* amorphous InGaZnO4, O atom (bonded to 2 In and 1 Ga; 3.62 Å from the defect) at an O vacancy holding one H (charge +1; as H on metal; the missing O was bonded to 2 In and 1 Zn; nearest metals In at 2.0 Å, In at 2.2 Å, Zn at 2.6 Å, Ga at 3.4 Å and Ga at 3.6 Å): DFT-r2SCAN (remark: such values missed their lab check; a learned potential made the glass; includes a lasting rearrangement of the glass) C_Q(¹⁷O) 6.07 MHz, asymmetry parameter η of the electric field gradient tensor 0.33